DFT results

1. Al5PAs3Sb (Cm, #8): GGA-PBEsol longitudinal acoustic velocity (polycrystalline average) 5.779 km/s, transverse wave speed c_T in a polycrystalline solid 3.237 km/s, Debye temperature (elastic) 374.4 K
2. AlBN2 (Pmc2_1, #26), (010) face, thickness t = 10.0 Å: GGA-PBEsol surface energy γ 2.92 J/m²
3. brookite TiO2 (Pbca), (010) surface, 13.9 Å film: LDA (remark: doubtful: it includes the strain energy of another functional's geometry) surface energy γ 1.25 J/m²; vs experimental value: TiO2 (brookite, Pbca): mean surface energy = 1 J/m² (calorimetry)
4. schafarzikite-type NiSb2O4, Vac_Ni^{0}, 28-atom host supercell: GGA-PBEsol (remark: not the ground state) average outward displacement of the defect's nearest neighbors 0.189 Å, largest host-atom relaxation distance 0.564 Å
5. NbScSi (Fmmm, #69): LAK average DOS within approximately ±0.4 eV of the Fermi level 0.480 states/eV per atom
6. CoMo2S4 (C2/m, #12), (100) face, thickness t = 5.5 Å: GGA-PBEsol average DOS within approximately ±0.2 eV of the Fermi level 0.931 states/eV per atom
7. NaYF4 (sodium yttrium fluoride), thin (11-20)-oriented layer, approximately 8 Å thick, {110} in cubic notation: HSEsol calculated direct band gap 7.949 eV
8. CuAu-I-type MnPt, (101) face, thickness t = 8.9 Å: GGA-PBEsol (remark: not the ground state) E_vac − E_F 4.78 eV
9. Mg2Sn (magnesium stannide) (P-62m, #189), (10-10) face, thickness t = 4.9 Å: LDA (remark: doubtful: the k-mesh, or the interpolation on it, may be too coarse) average DOS within approximately ±0.2 eV of the Fermi level 0.319 states/eV per atom
10. TaNbAs2Sb2 (Cm): GGA-PBEsol E_f -0.38 eV per atom
11. SnNb3S8, ultrathin sheet: GGA-PBEsol average nearest-neighbor distance ⟨d_NN⟩ 2.474 Å, distance between the outermost atomic planes 2.907 Å, unit-cell parameter a 7.046 Å, mean Sn–neighbor distance (6 nearest neighbors) 2.581 Å, mean Nb–neighbor distance (6 nearest neighbors) 2.471 Å
12. rock-salt cadmium telluride (Fm-3m, #225): LDA unit-cell parameter a 5.945 Å, D_calc 7.587 g/cm^3, average nearest-neighbor distance ⟨d_NN⟩ 2.973 Å, mean Cd–neighbor distance (6 nearest neighbors) 2.973 Å; vs experimental value: CdTe (cubic, F-43m): density = 5.87 g/cm³ (300 K)
13. RuW (R-3m, #166), (11-20) face, thickness t = 8.3 Å: GGA-PBE average DOS within approximately ±0.2 eV of the Fermi level 0.929 states/eV per atom
14. IrSbTe (Pca2_1, #29): PET-OMat-S (machine-learned potential) E_f -0.41 eV per atom
15. PbGe3 (P-4m2, #115), Vac_Ge^{0} (next to 4 Ge), supercell of 32 atoms, under germanium-rich conditions: PBE+rVV10L (remark: doubtful: it includes the strain energy of another functional's geometry) energy of formation 1.29 eV
16. Rh2EuAs2 (I4/mmm, #139), (100) face, thickness t = 4.0 Å: r²SCAN (remark: doubtful: it includes the strain energy of another functional's geometry) surface energy γ 1.08 J/m²
17. Ni2Pd3PtSi3 (Amm2, #38): GGA-PBEsol unit-cell parameter a 3.521 Å, b 10.57 Å, c-axis length 6.276 Å, D_calc 10.18 g/cm^3, average nearest-neighbor distance ⟨d_NN⟩ 2.357 Å, mean Pd–neighbor distance (11 nearest neighbors) 2.684 Å
18. TiAg2BaS4 (I222, #23): rev-vdW-DF2 harmonic average of the effective mass of holes over crystal directions 0.285 m_0
19. Al4NiPt2Co (Amm2, #38), Co_Al^{0} (site 1 of 2), (001) biaxial strain ε = +1.5% (indexed on the ordered crystal's axes), 32 atoms per cell, elemental reference states: PET-OMat-S (machine-learned potential) energy of formation 1.44 eV
20. Pd3P2S8 (palladium thiophosphate) (P-3m1, #164), ultrathin sheet, 1-layer: PBE0@PBE ionization potential (IP) 7.75 eV
21. YCl (R-3m), sheet, 2 layers: r2SCAN+rVV10 average DOS within approximately ±0.2 eV of the Fermi level 1.621 states/eV per atom
22. Mo6W (C2/m, #12): PET-MAD-S 1.6 (machine-learned potential) frequency of the lowest Γ-point optical mode (negative values denote imaginary frequencies) 95.89 1/cm
23. K2PdCl4 (potassium tetrachloropalladate(II)) (P4/mmm, #123), Ba_K, biaxial ε_∥ = +0.75% on (001), doping level 1/8: GGA-PBEsol unit-cell parameter a 7.037 Å, c-axis length 4.052 Å, average nearest-neighbor distance at the 8-coordinate dopant site 3.133 Å, ΔV_atom/V_atom -0.579 %
24. GeSi7 (R3), neutral Si-on-Ge antisite, 32-atom cell, Si-rich: optB88-vdW (remark: doubtful: it includes the strain energy of another functional's geometry) energy of formation 1.34 eV
25. CrLiS2 (C2/m, #12), Vac_Cr^{0}, 32-atom host supercell: GGA-PBEsol (remark: doubtful: the moment doesn't fit the electron count, so bands are partly filled on this k-mesh) net magnetic moment of the simulation cell (spin only) 2.123 μB, maximum spin magnetic moment on a single atom 2.498 μB
26. Be2HgCdS4 (P3m1, #156), (11-20) face, thickness t = 9.3 Å: PBE+D3(BJ) electron affinity 3.97 eV
27. LiAlO2 (P41212), Ga substituting for Al, 1 in 8: HSE calculated largest spacing between adjacent energy levels near the Fermi level 6.261 eV, calculated ε(lowest unoccupied) − ε(highest occupied) 6.261 eV
28. Lu2Si4TaNbO16 (P-4m2, #115): GGA-PBEsol longitudinal acoustic velocity (polycrystalline average) 7.537 km/s, transverse wave speed c_T in a polycrystalline solid 4.052 km/s, Debye temperature (elastic) 610.8 K
29. TiZr2Hf2N5 (C2/m, #12), Vac_Hf^{0}, 30-atom host supercell: r²SCAN average DOS within approximately ±0.4 eV of the Fermi level 0.249 states/eV per atom
30. HfGeSiN4 (P2_1/m, #11): GGA-PBE mean Hf–neighbor distance (4 nearest neighbors) 2.045 Å
31. ZnCdSiS4 (Imma, #74): r²SCAN atomic volume 19.5 Å^3/atom
32. Al3Ga2Sb5 (C2, #5): PBEsol+D3(BJ) calculated largest spacing between adjacent energy levels near the Fermi level 0.863 eV, calculated ε(lowest unoccupied) − ε(highest occupied) 0.863 eV